## macedonite (PbTiO3)
MN15-L results
computed band gap E_g: 2.50 eV

## monoclinic CsTlIn2Br4 (space group P2/m)
WC results
remark: doubtful
hole effective mass (harmonic mean over directions): 1.171 m0

## monoclinic Ca3AsF3 (space group P2_1/m)
PBEsol results
remark: without LO-TO splitting
maximum zone-center phonon frequency (no LO-TO splitting): 456 cm-1

## trigonal CsYBiH (space group P3m1)
PET-MAD-S 1.6 (machine-learned potential) results
formation energy: -0.60 eV per atom

## tetragonal FeRh2In (space group P4/mmm), under 6 GPa
HSE06 results
softest optical mode frequency at q = 0 (negative if unstable): 141.4 cm-1

## L12 Pd3Sn, +1.2% (001) biaxial strain
r2SCAN results
mass per unit volume: 11.24 g/cm³
mean nearest-neighbour distance: 2.827 Å
shortest Pd–neighbor distance in the first coordination shell: 2.827 Å
longest Pd–neighbour distance in the first coordination sphere: 2.863 Å
strain perpendicular to the (001) plane: -1.378 %

## orthorhombic Hf2TiN (space group Immm)
PBEsol results
average volume per atom: 15.9 Å³/atom

## orthorhombic CsAgCdSe2 (space group Cmme)
SevenNet-0 (machine-learned potential) results
Hill shear modulus: 5.21 GPa
E_VRH: 13.69 GPa
highest Gamma-point phonon wavenumber of the calculated cell: 212.9 cm-1
Voigt-Reuss-Hill Poisson ratio ν_VRH: 0.315
isotropic aggregate V_P: 1.945 km/s
polycrystalline shear wave velocity: 1.011 km/s

## Ni2Pt2Al (space group C2/m)
PBEsol results
softest optical mode frequency at q = 0 (negative if unstable): 113.9 cm-1

## orthorhombic Cd2Mg2S3Se (space group Pmm2)
HSE06 results
computed E_g (direct): 2.755 eV

## tetragonal InAl2PAs2 (space group I-4m2)
AM05 results
computed band gap E_g: 1.21 eV

## tetragonal CaCuO2 (space group P4/mmm), +0.8% (110) biaxial strain
MS2 results
average volume per atom: 11.8 Å³/atom

## WPd2Ag (space group P4/mmm), +0.75% biaxial strain in the (001) plane
MACE-MPA-0 (machine-learned potential) results
remark: without LO-TO splitting
maximum zone-center phonon frequency (no LO-TO splitting): 168 cm-1

## orthorhombic Al5PAs3Sb (space group Imm2)
LAK results
remark: doubtful
hole effective mass (harmonic mean over directions): 0.324 m0

## orthorhombic ScInN2 (space group Pmmn)
r2SCAN results
remark: doubtful
electron effective mass m*: 0.73 m0

## orthorhombic Rb2NbSeBr3Cl2 (space group Fmm2)
HSE06 results
computed band gap E_g: 2.39 eV

## KCdPO4 (space group I-4)
optB88-vdW results
formation energy: -2.05 eV per atom

## orthorhombic Zn3S2Se (space group Cmc2_1)
PBEsol results
mass per unit volume: 4.644 g/cm³
mean nearest-neighbour distance: 2.340 Å
cell parameter a: 11.54 Å
unit-cell edge length b: 6.660 Å
cell parameter along the c axis: 6.312 Å
avg. NN distance at the Zn site (4 neighbors): 2.360 Å

## trigonal SrCdCu2As2 (space group P-3m1)
PET-OMat-S (machine-learned potential) results
average volume per atom: 20.1 Å³/atom

## rhombohedral Na3Ag3Sb2 (space group R-3m)
r2SCAN results
hole effective mass (harmonic mean over directions): 0.289 m0

## Al5N2SbP2 (space group Cm)
HSE06 results
DOS near E_F (about ±0.4 eV): 0.070 states/eV per atom

## rhombohedral Nb3WS8 (space group R3m)
r²SCAN+D3(BJ) results
formation energy: -1.21 eV per atom

## trigonal CsSrTlCl6 (space group P312)
PBEsol results
remark: without LO-TO splitting
maximum zone-center phonon frequency (no LO-TO splitting): 236 cm-1

## tetragonal YMoGe (space group P4/nmm)
PBEsol results
DOS near E_F (about ±0.2 eV): 0.820 states/eV per atom
near-E_F spin polarization: -13.65 %
largest on-site spin moment: 0.061 Bohr magnetons